First-principles data

[PBE+D3(BJ)] trigonal In₈Te₃Se₃S₂ [P3m1, No. 156], +1.2% uniaxial deformation along [1-100]: avg. transverse strain ε_T = -0.312 %
[DFT-PBEsol] trigonal Zr₅HfCN₅ [P3m1, No. 156], +1.5% uniaxial deformation along [1-100]: avg. transverse strain ε_T = -0.391 %
[r2SCAN+rVV10] hexagonal boron nitride, +2% uniaxial deformation along [0001]: avg. transverse strain ε_T = 0.006 %
[DFT-PBEsol] wurtzite GaN [P63mc], +2% uniaxial strain along [0001]: avg. transverse strain ε_T = -0.358 %
[DFT-PBE] rhombohedral PtCoOSe [R3m, No. 160], +0.75% uniaxial deformation along [1-100]: avg. transverse strain ε_T = -0.211 %
[DFT-PBEsol] Ru3Co3Ni [R3m], +1.5% uniaxial strain along [0001]: avg. transverse strain ε_T = -0.269 %
[DFT-PBE] tetragonal FePt₂Ni₉ [P4/mmm, No. 123], -1% uniaxial deformation along [001]: avg. transverse strain ε_T = 0.380 %
[DFT-PBE] rhombohedral SmLa [R-3m, No. 166], -0.75% uniaxial deformation along [1-100]: avg. transverse strain ε_T = 0.193 %
[DFT-PBE] hexagonal dipotassium carbonate [P6₃/mmc, No. 194], -3% uniaxial deformation along [0001]: avg. transverse strain ε_T = 0.662 %
[DFT-PBEsol] hexagonal Zr₆FeTe₂ [P-62m, No. 189], -1.5% uniaxial deformation along [1-100] (remark: doubtful): avg. transverse strain ε_T = 0.460 %
[DFT-PBE] trigonal TaNbCN [P3m1, No. 156], -0.5% uniaxial deformation along [1-100]: avg. transverse strain ε_T = 0.112 %
[DFT-PBE] rhombohedral zinc metasilicate [R32, No. 155], +2.4% uniaxial deformation along [0001]: avg. transverse strain ε_T = -0.427 %